First-principles data

Task: estimate the DFT (r2SCAN) result for orthorhombic BaAgGe [#44].
Answer: elastic stiffness constant C44 24.8 GPa, elastic stiffness constant C55 33.8 GPa and elastic stiffness constant C66 20.6 GPa

Task: estimate the r2SCAN+rVV10 result for trigonal AgTaNbS4 [#156].
Answer: elastic stiffness constant C11 180 GPa, elastic stiffness constant C12 48.8 GPa, elastic stiffness constant C13 22.9 GPa, elastic stiffness constant C33 94.5 GPa, elastic stiffness constant C44 11.2 GPa and elastic stiffness constant C14 0.0 GPa

Q: What does r2SCAN+rVV10 give for monoclinic CuMg2InSe4 [#8]?
A: The elastic stiffness constant C44 is 16.6 GPa, the elastic stiffness constant C55 is 21.6 GPa, the elastic stiffness constant C66 is 15.7 GPa, the elastic stiffness constant C15 is 4.1 GPa, the elastic stiffness constant C25 is -3.2 GPa and the elastic stiffness constant C35 is -2.7 GPa.

Q: What does DFT (r2SCAN) give for cubic Mg6Ir7Al16 [#225]?
A: The elastic stiffness constant C11 is 204 GPa, the elastic stiffness constant C12 is 108 GPa and the elastic stiffness constant C44 is 88.0 GPa.